Compound & Symmetry & System & Functional & Result \\
\hline
MgPbZn2Te4 & P-4m2 & - & MACE-MPA-0 (machine-learned potential) & mean atomic volume 35.3 Å^3/atom \\
Pt2TiCu9 & P4/mmm & using the Pt2NiCu9 cell parameters & LDA & calculated band-gap energy 0.00 eV \\